Q: What does r2SCAN meta-GGA give for Fe6Ga2Al (C2/m)?
A: The elastic tensor component C46 is 14.3 GPa.

Task: estimate the r2SCAN meta-GGA result for Rb2Zn(SeO4)2·6H2O (P2_1/c, monoclinic).
Answer: elastic tensor component C46 0.2 GPa

Q: What does r2SCAN meta-GGA give for TaRhIrPt (Pmmm)?
A: The elastic tensor component C44 is 193 GPa, the elastic tensor component C55 is 203 GPa and the elastic tensor component C66 is 199 GPa.

Q: What does r2SCAN meta-GGA give for Wadsley–Roth Nb12WO33?
A: The elastic tensor component C44 is 51.7 GPa, the elastic tensor component C55 is 83.7 GPa, the elastic tensor component C66 is 47.5 GPa, the elastic tensor component C15 is -45.3 GPa, the elastic tensor component C25 is -5.4 GPa and the elastic tensor component C35 is 49.2 GPa.

Task: estimate the r2SCAN meta-GGA result for CaPtGe (Pnma).
Answer: elastic tensor component C44 57.6 GPa, elastic tensor component C55 30.9 GPa and elastic tensor component C66 30.9 GPa

Task: estimate the r2SCAN meta-GGA result for NbVRhPt (Pmmm, orthorhombic).
Answer: elastic tensor component C11 293 GPa, elastic tensor component C12 160 GPa, elastic tensor component C13 193 GPa, elastic tensor component C22 423 GPa, elastic tensor component C23 155 GPa and elastic tensor component C33 313 GPa

Q: What does r2SCAN meta-GGA give for Sc2Ir5InB2 (P4/mbm)?
A: The elastic tensor component C11 is 352 GPa, the elastic tensor component C12 is 165 GPa, the elastic tensor component C13 is 178 GPa, the elastic tensor component C33 is 349 GPa, the elastic tensor component C44 is 124 GPa and the elastic tensor component C66 is 112 GPa.

Q: What does r²SCAN+rVV10 give for PdTi2S6 (P-1)?
A: The elastic tensor component C11 is 189 GPa, the elastic tensor component C12 is 14.1 GPa, the elastic tensor component C13 is 22.8 GPa, the elastic tensor component C22 is 33.1 GPa, the elastic tensor component C23 is 18.7 GPa and the elastic tensor component C33 is 123 GPa.

Task: estimate the r²SCAN+rVV10 result for BaBiCuTe3 (P21/m).
Answer: elastic tensor component C46 0.7 GPa

Q: What does r2SCAN meta-GGA give for PtTi3N2 (P6_3/mmc, hexagonal)?
A: The elastic tensor component C11 is 392 GPa, the elastic tensor component C12 is 148 GPa, the elastic tensor component C13 is 176 GPa, the elastic tensor component C33 is 438 GPa and the elastic tensor component C44 is 107 GPa.

Task: estimate the r²SCAN+rVV10 result for Ba3As2S8 (P-3m1).
Answer: elastic tensor component C11 62.7 GPa, elastic tensor component C12 29.6 GPa, elastic tensor component C13 14.9 GPa, elastic tensor component C33 104 GPa, elastic tensor component C44 16.6 GPa and elastic tensor component C14 0.2 GPa

Task: estimate the r2SCAN meta-GGA result for Ti3NiZn2 (P4mm, tetragonal).
Answer: elastic tensor component C11 191 GPa, elastic tensor component C12 104 GPa, elastic tensor component C13 114 GPa, elastic tensor component C33 161 GPa, elastic tensor component C44 99.5 GPa and elastic tensor component C66 101 GPa